MgSc2ZrO6 (R3, No. 146)
functional: r²SCAN
remark: doubtful
directional harmonic mean hole mass ⟨1/mh*⟩⁻¹: 2.941 m_e

Hf2Zr2CN3 (P4/mmm, No. 123)
functional: LDA
remark: doubtful: it includes the strain energy of another functional's geometry
enthalpy of formation: -1.95 eV per atom

CaAg2Se2 (P-3m1, No. 164)
functional: r2SCAN+SOC
directional harmonic mean hole mass ⟨1/mh*⟩⁻¹: 0.305 m_e

YAgSeS (Cm, No. 8)
functional: PET-OMAD-S (machine-learned potential)
bulk elastic modulus: 48 GPa

BaZn2Pb3S6 (C2/m, No. 12)
functional: r2SCAN+SOC
calculated electronic band gap: 1.02 eV

W3VN4 (P3m1, No. 156)
functional: PBEsol
ρ: 12.11 g/cc
⟨dNN⟩: 1.934 Å
a-axis length: 2.925 Å
c-axis lattice parameter: 12.18 Å
average nearest-neighbor distance at the 4-coordinate V site: 1.867 Å

SrCa3O8 (P2)
functional: MS2
remark: doubtful: it includes the strain energy of another functional's geometry
enthalpy of formation: -2.15 eV per atom

Ba2RhNbO6 (Fm-3m)
functional: Hartree-Fock
cell volume per atom: 13.5 Å^3/atom

Cd2HgZnTe4 (Cm, No. 8)
functional: HSE06
a-axis length: 15.14 Å
lattice parameter b: 4.562 Å
c-axis lattice parameter: 7.918 Å
ρ: 6.173 g/cc
⟨dNN⟩: 2.753 Å
β angle of the conventional unit cell: 99.90 °

MgScAgNi (F-43m, No. 216), in the unit cell of MgScPdNi
functional: SOGGA
lowest optical phonon frequency at Γ (imaginary shown as negative): 117.6 cm-1

Na2ZnSiS2Se2 (Fmm2)
functional: SCAN0
calculated minimum direct band gap: 3.474 eV

Au2SiSe3 (Cc, No. 9)
functional: HSE06
enthalpy of formation: -0.22 eV per atom

Pb2Sn2HgS5 (Cm), +1.5% biaxial strain in the (010) plane
functional: RS-DDH+SOC
calculated electronic band gap: 0.82 eV

Ti2TaW5 (C2/m), +4.5% biaxial strain in the (001) plane
functional: HSE06
electronic density of states near the Fermi level (within about 0.2 eV): 0.626 states/eV per atom
E(ε) − E(0): 56.58 meV per atom
average in-plane normal stress (+ tensile, − compressive): 13.50 GPa

Al5Sb3As2 (Cm, No. 8), (001) plane strained biaxially by +2.25%
functional: r²SCAN
E(ε) − E(0): 9.301 meV per atom
average in-plane normal stress (+ tensile, − compressive): 2.428 GPa

Mg3Ti2Ru (P4/mmm, No. 123)
functional: HSE06
electronic density of states near the Fermi level (within about 0.2 eV): 0.820 states/eV per atom